Simulation summary

We ran PET-OMat-S (machine-learned potential) on CaPdGa2Si (C2) and found that its Voigt–Reuss–Hill shear modulus is 30.10 GPa, its Hill-averaged Young's modulus is 79.46 GPa, its Poisson's ratio from the Hill-averaged bulk and shear moduli is 0.320, its polycrystalline longitudinal sound velocity is 4.519 km/s, its aggregate shear-wave velocity VS is 2.326 km/s and its Debye temperature from elastic constants is 291.9 K.

We ran r²SCAN on the In_Ag defect (13-fold site) in Pd2Ag7 (P-62m) (1 in 21) (remark: doubtful) and found that its substitution energy E_sub is -0.7 eV.